Task: estimate the HSE06 hybrid DFT result for BePb<sub>3</sub>Te<sub>3</sub>S [R3m, No. 160] (keeping the BeHg<sub>3</sub>Te<sub>3</sub>S lattice).
Answer: theoretical VBM–CBM gap 0.0 eV

Q: What does MS1 give for Ca<sub>2</sub>PtPdPb<sub>4</sub> [Amm2, No. 38]?
A: The theoretical VBM–CBM gap is 0.0 eV.